Calculated properties

Calculations on the etch step (*Ge)GeF3 + H2O(g) → *GeH + GeF3(OH)(g) (H2O breaking the last Ge-Ge back bond) on hydrogen-terminated germanium (111) with one Ge-H bond per top-layer atom (simulation box with 1.25 nm² in-plane area) with transition-state theory on HSE06-D3(BJ)//r2SCAN+rVV10 (remark: r2SCAN+rVV10 missed its lab check on barriers) yield a log10 reaction rate (s⁻¹ per free site, from gas, 1 Torr, 25 °C) of -30.7, a log10 reaction rate (s⁻¹ per free site, from gas, 1 Torr, 250 °C) of -16.5, a log10 reaction rate (s⁻¹ per free site, from gas, 1 Torr, 600 °C) of -8.8, a log₁₀ of the surface reaction rate constant k (s⁻¹) from the adsorbed state at 25 °C of -24.4 and a log₁₀ of the surface reaction rate constant k (s⁻¹) from the adsorbed state at 250 °C of -8.8.
Calculations on the etch step (*Si)2(*SiI)SiI + Br(g) → (*Si)2SiIBr + *SiI• (Br• breaking the Si-Si dimer bond) on Si(100)-(2×1) surface with every surface dimer terminated by one I per atom (periodic surface cell, 1.18 nm² in area) with transition-state theory on rev-vdW-DF2//r2SCAN+rVV10 (remark: r2SCAN+rVV10 missed its lab check on barriers; includes the strain of a crowded layer; semilocal DFT tends to lower or remove radicals' barriers; without the halogen atom's spin-orbit coupling) yield a log10 of the rate per empty site in s⁻¹ for gas-phase reactant at 1 Torr crossing the barrier at 250 °C of 1.9 and a log10 of the rate per empty site in s⁻¹ for gas-phase reactant at 1 Torr crossing the barrier at 600 °C of 2.5.